Relaxed structures from a DFT study of the reaction SiH2Cl* → SiH2* + Cl* (decomposition of an adsorbed fragment; the group's Cl moves to a surface Si atom that is three or more bonds from its site, and its Si atom bonds to a surface Si atom that is two bonds from its site) at the two atoms of one dimer (Si-SiH2Cl and Si-Cl) on otherwise clean Si(001)-2×1, strained by −3.0% in its plane

They can include metastable forms and reference structures, such as a clean host or a free molecule. Learned potentials proposed many of the starting structures, and made any amorphous part.

A slab (Cl2H34Si113), relaxed in r2SCAN+rVV10 with the first 64 atoms held:
149
Lattice="14.9135 0 0 0 14.9135 0 0 0 25" pbc="T T F"
H 1.864 0.753 6
H 5.593 0.753 6
H 9.321 0.753 6
H 13.049 0.753 6
H 1.864 2.975 6
H 5.593 2.975 6
H 9.321 2.975 6
H 13.049 2.975 6
H 1.864 4.482 6
H 5.593 4.482 6
H 9.321 4.482 6
H 13.049 4.482 6
H 1.864 6.704 6
H 5.593 6.704 6
H 9.321 6.704 6
H 13.049 6.704 6
H 1.864 8.21 6
H 5.593 8.21 6
H 9.321 8.21 6
H 13.049 8.21 6
H 1.864 10.432 6
H 5.593 10.432 6
H 9.321 10.432 6
H 13.049 10.432 6
H 1.864 11.938 6
H 5.593 11.938 6
H 9.321 11.938 6
H 13.049 11.938 6
H 1.864 14.16 6
H 5.593 14.16 6
H 9.321 14.16 6
H 13.049 14.16 6
Si 1.864 1.864 6.993
Si 5.593 1.864 6.993
Si 9.321 1.864 6.993
Si 13.049 1.864 6.993
Si 1.864 5.593 6.993
Si 5.593 5.593 6.993
Si 9.321 5.593 6.993
Si 13.049 5.593 6.993
Si 1.864 9.321 6.993
Si 5.593 9.321 6.993
Si 9.321 9.321 6.993
Si 13.049 9.321 6.993
Si 1.864 13.049 6.993
Si 5.593 13.049 6.993
Si 9.321 13.049 6.993
Si 13.049 13.049 6.993
Si 0 1.864 8.381
Si 3.728 1.864 8.381
Si 7.457 1.864 8.381
Si 11.185 1.864 8.381
Si 0 5.593 8.381
Si 3.728 5.593 8.381
Si 7.457 5.593 8.381
Si 11.185 5.593 8.381
Si 0 9.321 8.381
Si 3.728 9.321 8.381
Si 7.457 9.321 8.381
Si 11.185 9.321 8.381
Si 0 13.049 8.381
Si 3.728 13.049 8.381
Si 7.457 13.049 8.381
Si 11.185 13.049 8.381
Si 3.749 -0.001 9.771
Si 7.394 -0.001 9.773
Si 14.849 0 9.771
Si 3.783 3.727 9.767
Si 7.439 3.728 9.767
Si 11.239 3.73 9.776
Si 14.889 3.728 9.765
Si 3.745 7.456 9.765
Si 7.402 7.457 9.765
Si 11.223 7.454 9.758
Si 14.855 7.457 9.771
Si 3.784 11.188 9.765
Si 7.442 11.187 9.765
Si 11.248 11.187 9.77
Si 14.895 11.186 9.766
Si 11.195 14.912 9.773
Si 9.316 7.449 11.039
Si 1.84 0 11.065
Si 1.881 3.728 11.062
Si 9.335 3.734 11.081
Si 1.843 7.458 11.068
Si 1.886 11.185 11.066
Si 9.346 11.189 11.066
Si 9.289 14.905 11.081
Si 13.016 -0.001 11.249
Si 5.617 3.718 11.236
Si 13.075 3.73 11.249
Si 5.567 7.456 11.235
Si 5.617 11.2 11.231
Si 13.081 11.185 11.247
Si 13.028 7.457 11.253
Si 5.565 14.911 11.256
Si 1.863 1.866 12.426
Si 9.319 1.863 12.438
Si 1.859 5.59 12.427
Si 9.35 5.611 12.426
Si 1.87 9.322 12.433
Si 9.384 9.306 12.386
Si 1.864 13.049 12.429
Si 9.315 13.039 12.454
Si 5.57 9.332 12.643
Si 5.594 1.866 12.685
Si 13.048 1.864 12.679
Si 5.569 5.586 12.655
Si 13.046 5.59 12.683
Si 13.054 9.326 12.68
Si 5.598 13.046 12.69
Si 13.046 13.048 12.68
Si 7.567 9.299 13.847
Si 7.532 5.621 13.928
Si 0.088 1.747 13.979
Si 7.543 1.737 13.997
Si 3.638 1.986 13.979
Si 11.098 1.974 13.986
Si 3.634 5.471 13.975
Si 11.085 5.515 13.977
Si 0.086 5.711 13.981
Si 0.092 9.204 13.981
Si 3.648 9.449 13.985
Si 11.094 9.415 13.965
Si 3.64 12.932 13.981
Si 11.1 12.924 13.994
Si 0.087 13.165 13.98
Si 7.541 13.155 14.018
Si 2.737 0.002 14.723
Si 0.991 3.73 14.725
Si 8.501 3.689 14.742
Si 2.746 7.462 14.716
Si 0.995 11.185 14.725
Si 10.197 14.905 14.735
Si 8.487 11.197 14.783
Si 10.571 7.471 15.14
Si 8.175 7.485 15.173
Si 0.535 0 15.513
Si 3.196 3.73 15.521
Si 10.697 3.741 15.507
Si 0.547 7.458 15.515
Si 3.199 11.191 15.526
Si 10.708 11.163 15.525
Si 7.993 14.911 15.53
H 5.643 7.539 17.087
Cl 11.304 7.477 17.085
Si 7.087 7.868 17.203
Cl 7.207 9.913 17.567
H 7.669 7.182 18.377

A slab (Cl2H34Si113), relaxed in r2SCAN+rVV10 with the first 64 atoms held:
149
Lattice="14.9135 0 0 0 14.9135 0 0 0 25" pbc="T T F"
H 1.864 0.753 6
H 5.593 0.753 6
H 9.321 0.753 6
H 13.049 0.753 6
H 1.864 2.975 6
H 5.593 2.975 6
H 9.321 2.975 6
H 13.049 2.975 6
H 1.864 4.482 6
H 5.593 4.482 6
H 9.321 4.482 6
H 13.049 4.482 6
H 1.864 6.704 6
H 5.593 6.704 6
H 9.321 6.704 6
H 13.049 6.704 6
H 1.864 8.21 6
H 5.593 8.21 6
H 9.321 8.21 6
H 13.049 8.21 6
H 1.864 10.432 6
H 5.593 10.432 6
H 9.321 10.432 6
H 13.049 10.432 6
H 1.864 11.938 6
H 5.593 11.938 6
H 9.321 11.938 6
H 13.049 11.938 6
H 1.864 14.16 6
H 5.593 14.16 6
H 9.321 14.16 6
H 13.049 14.16 6
Si 1.864 1.864 6.993
Si 5.593 1.864 6.993
Si 9.321 1.864 6.993
Si 13.049 1.864 6.993
Si 1.864 5.593 6.993
Si 5.593 5.593 6.993
Si 9.321 5.593 6.993
Si 13.049 5.593 6.993
Si 1.864 9.321 6.993
Si 5.593 9.321 6.993
Si 9.321 9.321 6.993
Si 13.049 9.321 6.993
Si 1.864 13.049 6.993
Si 5.593 13.049 6.993
Si 9.321 13.049 6.993
Si 13.049 13.049 6.993
Si 0 1.864 8.381
Si 3.728 1.864 8.381
Si 7.457 1.864 8.381
Si 11.185 1.864 8.381
Si 0 5.593 8.381
Si 3.728 5.593 8.381
Si 7.457 5.593 8.381
Si 11.185 5.593 8.381
Si 0 9.321 8.381
Si 3.728 9.321 8.381
Si 7.457 9.321 8.381
Si 11.185 9.321 8.381
Si 0 13.049 8.381
Si 3.728 13.049 8.381
Si 7.457 13.049 8.381
Si 11.185 13.049 8.381
Si 3.749 0 9.769
Si 7.394 0 9.772
Si 11.2 0 9.77
Si 14.851 0 9.77
Si 3.784 3.726 9.766
Si 7.44 3.728 9.766
Si 11.243 3.729 9.774
Si 14.892 3.727 9.764
Si 3.744 7.457 9.766
Si 7.4 7.457 9.766
Si 11.217 7.457 9.762
Si 14.853 7.457 9.77
Si 3.784 11.187 9.767
Si 7.44 11.186 9.767
Si 11.243 11.184 9.774
Si 14.891 11.186 9.764
Si 9.308 7.456 11.048
Si 1.842 0 11.064
Si 9.294 0 11.072
Si 1.882 3.727 11.063
Si 9.34 3.732 11.075
Si 1.841 7.458 11.067
Si 1.882 11.188 11.062
Si 9.339 11.181 11.076
Si 13.019 0 11.248
Si 5.618 3.718 11.235
Si 13.08 3.729 11.247
Si 5.567 7.457 11.238
Si 5.617 11.194 11.237
Si 13.079 11.183 11.248
Si 5.565 -0.001 11.253
Si 13.027 7.456 11.253
Si 1.863 1.864 12.428
Si 9.32 1.866 12.438
Si 1.862 5.589 12.426
Si 9.358 5.607 12.418
Si 1.862 9.327 12.426
Si 9.356 9.306 12.418
Si 9.321 13.049 12.438
Si 1.864 13.05 12.427
Si 5.594 1.865 12.684
Si 13.052 1.864 12.678
Si 5.569 5.585 12.653
Si 13.055 5.587 12.682
Si 5.568 9.328 12.657
Si 13.054 9.324 12.682
Si 5.594 13.047 12.685
Si 13.052 13.049 12.677
Si 7.539 5.618 13.912
Si 7.539 9.294 13.917
Si 0.09 1.745 13.981
Si 7.543 1.74 13.996
Si 3.638 1.987 13.98
Si 11.101 1.979 13.985
Si 3.634 5.472 13.972
Si 11.094 5.505 13.969
Si 0.093 5.709 13.983
Si 0.092 9.198 13.983
Si 3.632 9.446 13.973
Si 11.092 9.404 13.968
Si 3.638 12.93 13.98
Si 11.103 12.934 13.986
Si 0.09 13.164 13.98
Si 7.545 13.171 13.997
Si 2.734 0.002 14.721
Si 10.195 0 14.731
Si 0.995 3.727 14.729
Si 8.5 3.691 14.741
Si 2.754 7.458 14.729
Si 0.994 11.181 14.724
Si 8.504 11.22 14.744
Si 10.579 7.454 15.138
Si 8.185 7.454 15.192
Si 7.992 -0.001 15.529
Si 3.202 3.733 15.52
Si 10.698 3.742 15.509
Si 0.547 7.454 15.523
Si 3.199 11.185 15.52
Si 10.704 11.169 15.507
Si 0.533 14.911 15.517
Cl 11.313 7.455 17.087
Cl 5.192 7.685 17.143
Si 7.251 7.462 17.326
H 7.49 6.184 18.037
H 7.732 8.602 18.139

A slab (Cl2H34Si113), relaxed in r2SCAN+rVV10 with the first 64 atoms held:
149
Lattice="14.9135 0 0 0 14.9135 0 0 0 25" pbc="T T F"
H 1.864 0.753 6
H 5.593 0.753 6
H 9.321 0.753 6
H 13.049 0.753 6
H 1.864 2.975 6
H 5.593 2.975 6
H 9.321 2.975 6
H 13.049 2.975 6
H 1.864 4.482 6
H 5.593 4.482 6
H 9.321 4.482 6
H 13.049 4.482 6
H 1.864 6.704 6
H 5.593 6.704 6
H 9.321 6.704 6
H 13.049 6.704 6
H 1.864 8.21 6
H 5.593 8.21 6
H 9.321 8.21 6
H 13.049 8.21 6
H 1.864 10.432 6
H 5.593 10.432 6
H 9.321 10.432 6
H 13.049 10.432 6
H 1.864 11.938 6
H 5.593 11.938 6
H 9.321 11.938 6
H 13.049 11.938 6
H 1.864 14.16 6
H 5.593 14.16 6
H 9.321 14.16 6
H 13.049 14.16 6
Si 1.864 1.864 6.993
Si 5.593 1.864 6.993
Si 9.321 1.864 6.993
Si 13.049 1.864 6.993
Si 1.864 5.593 6.993
Si 5.593 5.593 6.993
Si 9.321 5.593 6.993
Si 13.049 5.593 6.993
Si 1.864 9.321 6.993
Si 5.593 9.321 6.993
Si 9.321 9.321 6.993
Si 13.049 9.321 6.993
Si 1.864 13.049 6.993
Si 5.593 13.049 6.993
Si 9.321 13.049 6.993
Si 13.049 13.049 6.993
Si 0 1.864 8.381
Si 3.728 1.864 8.381
Si 7.457 1.864 8.381
Si 11.185 1.864 8.381
Si 0 5.593 8.381
Si 3.728 5.593 8.381
Si 7.457 5.593 8.381
Si 11.185 5.593 8.381
Si 0 9.321 8.381
Si 3.728 9.321 8.381
Si 7.457 9.321 8.381
Si 11.185 9.321 8.381
Si 0 13.049 8.381
Si 3.728 13.049 8.381
Si 7.457 13.049 8.381
Si 11.185 13.049 8.381
Si 3.767 0 9.773
Si 7.423 0 9.778
Si 11.228 0 9.763
Si 14.87 0 9.766
Si 3.772 3.728 9.762
Si 7.422 3.728 9.765
Si 11.223 3.728 9.775
Si 14.881 3.727 9.771
Si 3.764 7.457 9.774
Si 7.4 7.457 9.766
Si 11.221 7.457 9.756
Si 14.87 7.457 9.762
Si 3.773 11.185 9.762
Si 7.424 11.184 9.767
Si 11.224 11.185 9.776
Si 14.881 11.187 9.773
Si 9.315 7.459 11.04
Si 1.857 0.001 11.065
Si 9.337 0.002 11.072
Si 1.875 3.73 11.066
Si 9.319 3.732 11.076
Si 1.853 7.458 11.065
Si 1.876 11.186 11.067
Si 9.321 11.179 11.079
Si 13.046 -0.001 11.242
Si 5.594 3.729 11.232
Si 13.054 3.719 11.25
Si 13.041 7.457 11.228
Si 5.596 11.184 11.234
Si 5.593 0.001 11.257
Si 5.582 7.458 11.262
Si 13.054 11.192 11.252
Si 1.864 1.865 12.428
Si 9.324 1.866 12.441
Si 1.859 5.595 12.429
Si 9.277 5.613 12.408
Si 1.861 9.321 12.43
Si 9.281 9.301 12.417
Si 9.326 13.05 12.437
Si 1.864 13.051 12.429
Si 5.59 1.873 12.674
Si 13.046 1.856 12.686
Si 5.59 5.58 12.677
Si 13.066 5.595 12.657
Si 5.592 9.334 12.68
Si 13.065 9.317 12.662
Si 5.59 13.042 12.673
Si 13.044 13.055 12.687
Si 11.087 5.623 13.907
Si 11.089 9.285 13.922
Si 0.088 1.738 13.98
Si 11.1 1.731 14.003
Si 3.64 1.989 13.979
Si 7.537 1.98 13.981
Si 3.639 5.472 13.975
Si 7.549 5.519 13.962
Si 0.086 5.713 13.982
Si 0.087 9.196 13.984
Si 3.64 9.444 13.977
Si 7.552 9.397 13.969
Si 3.642 12.926 13.979
Si 7.54 12.936 13.974
Si 0.088 13.171 13.979
Si 11.096 13.175 14.001
Si 2.751 0 14.722
Si 8.434 0 14.73
Si 0.979 3.725 14.724
Si 10.147 3.687 14.735
Si 2.745 7.458 14.721
Si 0.98 11.185 14.724
Si 10.141 11.222 14.746
Si 10.413 7.448 15.195
Si 8.022 7.457 15.182
Si 3.182 3.732 15.516
Si 7.949 3.746 15.49
Si 0.54 7.454 15.522
Si 3.183 11.183 15.516
Si 7.942 11.174 15.492
Si 0.548 14.911 15.517
Si 10.636 14.91 15.534
Cl 11.262 7.422 17.086
H 5.594 7.741 17.148
Si 7.037 7.414 17.303
H 7.164 6.086 17.946
Cl 7.875 8.812 18.562

A slab (Cl2H34Si113), relaxed in r2SCAN+rVV10 with the first 64 atoms held:
149
Lattice="14.9135 0 0 0 14.9135 0 0 0 25" pbc="T T F"
H 1.864 0.753 6
H 5.593 0.753 6
H 9.321 0.753 6
H 13.049 0.753 6
H 1.864 2.975 6
H 5.593 2.975 6
H 9.321 2.975 6
H 13.049 2.975 6
H 1.864 4.482 6
H 5.593 4.482 6
H 9.321 4.482 6
H 13.049 4.482 6
H 1.864 6.704 6
H 5.593 6.704 6
H 9.321 6.704 6
H 13.049 6.704 6
H 1.864 8.21 6
H 5.593 8.21 6
H 9.321 8.21 6
H 13.049 8.21 6
H 1.864 10.432 6
H 5.593 10.432 6
H 9.321 10.432 6
H 13.049 10.432 6
H 1.864 11.938 6
H 5.593 11.938 6
H 9.321 11.938 6
H 13.049 11.938 6
H 1.864 14.16 6
H 5.593 14.16 6
H 9.321 14.16 6
H 13.049 14.16 6
Si 1.864 1.864 6.993
Si 5.593 1.864 6.993
Si 9.321 1.864 6.993
Si 13.049 1.864 6.993
Si 1.864 5.593 6.993
Si 5.593 5.593 6.993
Si 9.321 5.593 6.993
Si 13.049 5.593 6.993
Si 1.864 9.321 6.993
Si 5.593 9.321 6.993
Si 9.321 9.321 6.993
Si 13.049 9.321 6.993
Si 1.864 13.049 6.993
Si 5.593 13.049 6.993
Si 9.321 13.049 6.993
Si 13.049 13.049 6.993
Si 0 1.864 8.381
Si 3.728 1.864 8.381
Si 7.457 1.864 8.381
Si 11.185 1.864 8.381
Si 0 5.593 8.381
Si 3.728 5.593 8.381
Si 7.457 5.593 8.381
Si 11.185 5.593 8.381
Si 0 9.321 8.381
Si 3.728 9.321 8.381
Si 7.457 9.321 8.381
Si 11.185 9.321 8.381
Si 0 13.049 8.381
Si 3.728 13.049 8.381
Si 7.457 13.049 8.381
Si 11.185 13.049 8.381
Si 3.768 0 9.774
Si 7.423 0 9.779
Si 11.227 0 9.764
Si 14.871 0 9.766
Si 3.77 3.728 9.761
Si 7.422 3.729 9.765
Si 11.225 3.728 9.775
Si 14.88 3.726 9.771
Si 3.763 7.457 9.773
Si 7.402 7.457 9.767
Si 11.222 7.457 9.757
Si 14.871 7.457 9.761
Si 3.77 11.185 9.762
Si 7.422 11.185 9.766
Si 11.225 11.185 9.776
Si 14.88 11.188 9.771
Si 9.316 7.457 11.042
Si 1.857 0 11.064
Si 9.336 0 11.076
Si 1.873 3.728 11.065
Si 9.32 3.732 11.076
Si 1.853 7.457 11.064
Si 1.873 11.186 11.066
Si 9.32 11.182 11.076
Si 13.046 0 11.242
Si 5.594 3.728 11.231
Si 13.043 7.457 11.228
Si 5.594 11.185 11.231
Si 5.593 0 11.259
Si 13.056 3.721 11.252
Si 5.582 7.457 11.26
Si 13.055 11.193 11.252
Si 1.864 1.863 12.429
Si 9.322 1.867 12.443
Si 1.861 5.592 12.426
Si 9.28 5.611 12.414
Si 1.861 9.321 12.427
Si 9.279 9.303 12.414
Si 9.321 13.047 12.443
Si 1.864 13.051 12.428
Si 5.587 1.874 12.675
Si 13.048 1.857 12.687
Si 5.588 5.578 12.674
Si 13.073 5.598 12.661
Si 5.587 9.336 12.675
Si 13.073 9.316 12.662
Si 5.588 13.04 12.675
Si 13.046 13.056 12.687
Si 11.094 5.625 13.914
Si 11.094 9.291 13.913
Si 0.09 1.74 13.981
Si 11.1 1.735 14.002
Si 3.639 1.993 13.982
Si 7.535 1.981 13.983
Si 3.636 5.472 13.966
Si 7.545 5.508 13.962
Si 0.095 5.718 13.986
Si 0.095 9.192 13.987
Si 3.636 9.445 13.968
Si 7.545 9.401 13.962
Si 3.64 12.925 13.98
Si 7.535 12.932 13.983
Si 0.089 13.172 13.98
Si 11.099 13.18 14.003
Si 2.751 0.002 14.721
Si 8.43 -0.001 14.733
Si 0.986 3.727 14.722
Si 10.145 3.69 14.738
Si 2.766 7.458 14.736
Si 0.985 11.184 14.721
Si 10.143 11.225 14.737
Si 8.016 7.454 15.159
Si 10.403 7.458 15.183
Si 10.633 0.001 15.534
Si 3.188 3.74 15.517
Si 7.947 3.745 15.499
Si 0.552 7.455 15.534
Si 3.187 11.179 15.516
Si 7.945 11.167 15.497
Si 0.549 14.912 15.518
Cl 11.191 7.46 17.108
Cl 5.078 7.411 17.194
Si 7.159 7.456 17.331
H 7.554 6.26 18.109
H 7.511 8.685 18.076

A slab (Cl2H34Si113), relaxed in r2SCAN+rVV10 with the first 64 atoms held:
149
Lattice="14.9135 0 0 0 14.9135 0 0 0 25" pbc="T T F"
H 1.864 0.753 6
H 5.593 0.753 6
H 9.321 0.753 6
H 13.049 0.753 6
H 1.864 2.975 6
H 5.593 2.975 6
H 9.321 2.975 6
H 13.049 2.975 6
H 1.864 4.482 6
H 5.593 4.482 6
H 9.321 4.482 6
H 13.049 4.482 6
H 1.864 6.704 6
H 5.593 6.704 6
H 9.321 6.704 6
H 13.049 6.704 6
H 1.864 8.21 6
H 5.593 8.21 6
H 9.321 8.21 6
H 13.049 8.21 6
H 1.864 10.432 6
H 5.593 10.432 6
H 9.321 10.432 6
H 13.049 10.432 6
H 1.864 11.938 6
H 5.593 11.938 6
H 9.321 11.938 6
H 13.049 11.938 6
H 1.864 14.16 6
H 5.593 14.16 6
H 9.321 14.16 6
H 13.049 14.16 6
Si 1.864 1.864 6.993
Si 5.593 1.864 6.993
Si 9.321 1.864 6.993
Si 13.049 1.864 6.993
Si 1.864 5.593 6.993
Si 5.593 5.593 6.993
Si 9.321 5.593 6.993
Si 13.049 5.593 6.993
Si 1.864 9.321 6.993
Si 5.593 9.321 6.993
Si 9.321 9.321 6.993
Si 13.049 9.321 6.993
Si 1.864 13.049 6.993
Si 5.593 13.049 6.993
Si 9.321 13.049 6.993
Si 13.049 13.049 6.993
Si 0 1.864 8.381
Si 3.728 1.864 8.381
Si 7.457 1.864 8.381
Si 11.185 1.864 8.381
Si 0 5.593 8.381
Si 3.728 5.593 8.381
Si 7.457 5.593 8.381
Si 11.185 5.593 8.381
Si 0 9.321 8.381
Si 3.728 9.321 8.381
Si 7.457 9.321 8.381
Si 11.185 9.321 8.381
Si 0 13.049 8.381
Si 3.728 13.049 8.381
Si 7.457 13.049 8.381
Si 11.185 13.049 8.381
Si 3.768 0 9.773
Si 7.423 0 9.779
Si 11.227 0 9.765
Si 14.87 0 9.765
Si 3.771 3.727 9.761
Si 7.423 3.729 9.765
Si 11.225 3.728 9.775
Si 14.88 3.726 9.771
Si 3.764 7.457 9.773
Si 7.401 7.457 9.767
Si 11.222 7.457 9.757
Si 14.871 7.457 9.761
Si 3.77 11.185 9.762
Si 7.422 11.185 9.766
Si 11.224 11.185 9.776
Si 14.88 11.188 9.772
Si 9.317 7.458 11.041
Si 1.857 0 11.063
Si 9.336 0.001 11.076
Si 1.874 3.726 11.066
Si 9.32 3.732 11.076
Si 1.853 7.456 11.063
Si 1.873 11.185 11.066
Si 9.32 11.181 11.077
Si 13.046 0 11.242
Si 5.594 3.729 11.231
Si 13.043 7.457 11.228
Si 5.594 11.185 11.232
Si 5.593 0.001 11.259
Si 13.056 3.72 11.252
Si 5.582 7.458 11.261
Si 13.055 11.193 11.253
Si 1.865 1.861 12.43
Si 9.322 1.868 12.444
Si 1.861 5.592 12.425
Si 9.281 5.611 12.412
Si 1.86 9.32 12.427
Si 9.28 9.303 12.414
Si 9.321 13.047 12.444
Si 1.863 13.051 12.427
Si 5.588 1.874 12.675
Si 13.048 1.857 12.687
Si 5.588 5.579 12.674
Si 13.073 5.597 12.66
Si 5.587 9.336 12.676
Si 13.073 9.315 12.662
Si 5.588 13.041 12.675
Si 13.046 13.057 12.686
Si 11.095 5.623 13.913
Si 11.094 9.289 13.914
Si 0.089 1.737 13.982
Si 11.1 1.733 14.003
Si 3.641 1.994 13.982
Si 7.535 1.981 13.983
Si 3.636 5.475 13.967
Si 7.546 5.511 13.959
Si 0.095 5.717 13.985
Si 0.094 9.19 13.989
Si 3.634 9.447 13.969
Si 7.545 9.402 13.962
Si 3.638 12.927 13.978
Si 7.534 12.933 13.984
Si 0.089 13.171 13.979
Si 11.098 13.18 14.003
Si 2.749 0.004 14.72
Si 8.43 0 14.733
Si 0.985 3.725 14.721
Si 10.144 3.689 14.736
Si 2.763 7.461 14.734
Si 0.982 11.183 14.721
Si 10.144 11.225 14.736
Si 8.017 7.456 15.158
Si 10.404 7.455 15.182
Si 10.633 0 15.537
Si 3.186 3.741 15.515
Si 7.947 3.747 15.497
Si 0.549 7.453 15.535
Si 3.184 11.182 15.513
Si 7.946 11.166 15.497
Si 0.548 14.91 15.52
Cl 11.185 7.455 17.11
Cl 5.073 7.582 17.176
Si 7.15 7.438 17.326
H 7.438 6.174 18.041
H 7.593 8.593 18.138

A slab (Cl2H36Si113), relaxed in r2SCAN+rVV10 with the first 64 atoms held:
151
Lattice="14.9135 0 0 0 14.9135 0 0 0 25" pbc="T T F"
H 1.864 0.753 6
H 5.593 0.753 6
H 9.321 0.753 6
H 13.049 0.753 6
H 1.864 2.975 6
H 5.593 2.975 6
H 9.321 2.975 6
H 13.049 2.975 6
H 1.864 4.482 6
H 5.593 4.482 6
H 9.321 4.482 6
H 13.049 4.482 6
H 1.864 6.704 6
H 5.593 6.704 6
H 9.321 6.704 6
H 13.049 6.704 6
H 1.864 8.21 6
H 5.593 8.21 6
H 9.321 8.21 6
H 13.049 8.21 6
H 1.864 10.432 6
H 5.593 10.432 6
H 9.321 10.432 6
H 13.049 10.432 6
H 1.864 11.938 6
H 5.593 11.938 6
H 9.321 11.938 6
H 13.049 11.938 6
H 1.864 14.16 6
H 5.593 14.16 6
H 9.321 14.16 6
H 13.049 14.16 6
Si 1.864 1.864 6.993
Si 5.593 1.864 6.993
Si 9.321 1.864 6.993
Si 13.049 1.864 6.993
Si 1.864 5.593 6.993
Si 5.593 5.593 6.993
Si 9.321 5.593 6.993
Si 13.049 5.593 6.993
Si 1.864 9.321 6.993
Si 5.593 9.321 6.993
Si 9.321 9.321 6.993
Si 13.049 9.321 6.993
Si 1.864 13.049 6.993
Si 5.593 13.049 6.993
Si 9.321 13.049 6.993
Si 13.049 13.049 6.993
Si 0 1.864 8.38
Si 3.728 1.864 8.38
Si 7.457 1.864 8.38
Si 11.185 1.864 8.38
Si 0 5.593 8.38
Si 3.728 5.593 8.38
Si 7.457 5.593 8.38
Si 11.185 5.593 8.38
Si 0 9.321 8.38
Si 3.728 9.321 8.38
Si 7.457 9.321 8.38
Si 11.185 9.321 8.38
Si 0 13.049 8.38
Si 3.728 13.049 8.38
Si 7.457 13.049 8.38
Si 11.185 13.049 8.38
Si 11.243 7.445 9.741
Si 7.416 -0.001 9.785
Si 14.855 -0.001 9.769
Si 3.77 3.731 9.776
Si 7.418 3.73 9.773
Si 11.194 3.733 9.788
Si 14.873 3.726 9.772
Si 3.776 7.449 9.758
Si 7.413 7.455 9.765
Si 14.888 7.455 9.754
Si 3.763 11.191 9.759
Si 7.421 11.187 9.754
Si 11.247 11.201 9.753
Si 14.893 11.189 9.772
Si 3.758 14.911 9.784
Si 11.199 14.907 9.785
Si 9.345 7.425 11.017
Si 1.874 7.457 11.048
Si 9.338 11.23 11.021
Si 1.862 3.731 11.075
Si 9.292 3.76 11.12
Si 1.879 11.174 11.085
Si 1.839 14.91 11.073
Si 9.302 14.897 11.12
Si 13.037 3.712 11.243
Si 5.586 7.433 11.246
Si 13.062 7.451 11.211
Si 5.591 11.195 11.213
Si 13.067 11.212 11.238
Si 5.601 3.736 11.255
Si 5.59 14.91 11.271
Si 13.032 14.91 11.254
Si 9.442 9.325 12.267
Si 1.854 1.863 12.438
Si 1.883 5.607 12.416
Si 1.94 9.297 12.431
Si 1.85 13.044 12.444
Si 9.307 1.874 12.461
Si 9.237 5.647 12.485
Si 9.299 13.016 12.49
Si 13.034 5.591 12.641
Si 5.578 9.331 12.611
Si 13.089 9.322 12.614
Si 5.59 1.871 12.69
Si 13.037 1.859 12.695
Si 5.599 5.585 12.715
Si 5.585 13.029 12.69
Si 13.026 13.056 12.706
Si 7.646 9.321 13.652
Si 0.076 5.632 13.924
Si 11.082 5.632 13.938
Si 0.115 9.291 13.909
Si 11.133 9.331 13.864
Si 0.078 1.735 13.997
Si 11.089 1.741 14.014
Si 3.634 1.98 13.985
Si 7.532 1.981 14.013
Si 3.618 5.5 13.96
Si 3.675 9.392 13.993
Si 3.633 12.925 13.987
Si 11.058 13.104 14.006
Si 0.072 13.179 14.006
Si 7.517 5.587 14.096
Si 7.501 12.931 14.061
Si 1.03 3.692 14.733
Si 1.049 11.23 14.736
Si 2.744 14.91 14.734
Si 8.45 0.004 14.785
Si 10.14 3.698 14.763
Si 3.118 7.437 15.151
Si 0.727 7.464 15.212
Si 10.45 7.519 15.15
Si 8.063 7.627 15.195
Si 8.175 10.975 15.212
Si 10.557 11.153 15.181
Si 0.541 0.002 15.532
Si 3.223 3.742 15.505
Si 7.95 3.749 15.535
Si 3.245 11.167 15.515
Si 10.657 14.887 15.511
H 5.814 9.405 16.545
H 0.155 7.471 16.587
H 11.139 11.085 16.552
Si 7.292 9.329 16.699
Cl 3.826 7.349 17.107
Cl 11.303 7.559 17.051
H 7.63 9.323 18.148
